crystal & system & theory & remark & result \\
\hline
Ti-doped (10-11)[1-210] symmetric tilt GB in hcp Ru & Ru-site substitution, d = 1.9 Å from the GB plane, GB area per solute 0.66 nm² & DFT-r2SCAN & this method missed its lab check & segregation energy from a substitutional site in bulk Ru (negative if bound) -0.05 eV \\
silicon at the coincidence interface joining Ru(0001) to β-Si3N4(0001) & solute at the most open of the Ru sites, 1.58 nm² of interface per solute, matching 25:3 surface unit cells, rotated 30°, Si3N4 at 2.6% and 2.6% strain & DFT-r2SCAN & not checked against measurements; an idealized interface, with no sites tried inside the Si3N4 & segregation energy from a substitutional site in bulk Ru (negative if bound) -0.73 eV \\
Ni at the Ru(0001)/TiN(111) coincidence interface with Ti-terminated TiN & area per solute 1.01 nm², supercell with 16:13 surface cells, rotation angle 13.9°, in-plane strains in TiN of 0.3% and 0.3% & DFT-r2SCAN & not checked against measurements; an idealized interface, with no sites tried inside the TiN & segregation energy from a substitutional site in bulk Ru (negative if bound) (most stable site) -0.58 eV \\
P at the coincidence boundary between Ru (0001) and 3C-SiC (111) terminated by Si & preferred interstitial site, one solute in every 0.76 nm², 4:3 surface cells coincident, 30° twist, SiC lattice strained by 1.4% and 1.4% & DFT-r2SCAN & not checked against measurements; an idealized interface, with no sites tried inside the SiC & segregation energy from a substitutional site in bulk Ru (negative if bound) 0.72 eV \\
Si at the coincidence boundary between Ru (0001) and hexagonal wurtzite AlN (000-1) terminated by N & area per solute 0.76 nm², supercell with 4:3 surface cells, rotation angle 30°, in-plane strains in AlN of 0.5% and 0.5% & DFT-r2SCAN & not checked against measurements; an idealized interface, with no sites tried inside the AlN & segregation energy from a substitutional site in bulk Ru (negative if bound) (most stable site) -0.83 eV \\
Si at the coincidence interface of Ru(0001) with O-terminated α-quartz SiO2(0001) & one solute atom per 0.82 nm², matched at 13:4 surface cells, rotated by 13.9°, SiO2 strained by -0.9% and -0.9% & DFT-PBEsol & not checked against measurements; an idealized interface, with no sites tried inside the SiO2; a lower, rearranged form isn't counted & segregation energy from a substitutional site in bulk Ru (negative if bound) (most stable site) -1.66 eV \\